{"formula": "GeSiO4", "sg": "C2221", "case": "+1% biaxial strain in the (001) plane", "xc": "DFT (PBEsol)", "unit cell dimension a [Å]": 7.131, "lattice constant b [Å]": 7.139, "lattice constant c [Å]": 6.990, "density [g/cm^3]": 3.074, "mean NN distance [Å]": 1.649, "d_min(Ge–first shell) [Å]": 1.743}
{"formula": "VZnNiO₄", "sg": "Cmcm", "xc": "PBE+U", "unit cell dimension a [Å]": 5.755, "lattice constant b [Å]": 8.756, "lattice constant c [Å]": 6.512}